Simulation summary

Q: What does r²SCAN give for Hf2Mn3Ir(10-12) (P6_3/mmc)?
A: The surface energy is 2.24 J m⁻².

Task: estimate the r²SCAN result for Ta5Nb5Mo2(010) (C2/m).
Answer: surface energy 2.48 J m⁻²

Q: What does r²SCAN+rVV10 give for SiC6As2H18Cl4(11-2) (P2_1/c)?
A: The surface energy is 0.14 J m⁻².

Task: estimate the r²SCAN result for Mg5CdS6(10-1) (C2/m).
Answer: surface energy 0.47 J m⁻²

Q: What does r²SCAN give for Nb3Mo(211) (P4/mmm)?
A: The surface energy is 2.75 J m⁻².

Q: What does r²SCAN give for double perovskite LiLa2RuO6(100)?
A: The surface energy is 1.06 J m⁻².

Q: What does r²SCAN give for Ta2NbPd3(100) (Pmma)?
A: The surface energy is 2.21 J m⁻².

Q: What does r²SCAN+rVV10 give for wurtzite indium monoantimonide(10-10)?
A: The surface energy is 0.48 J m⁻².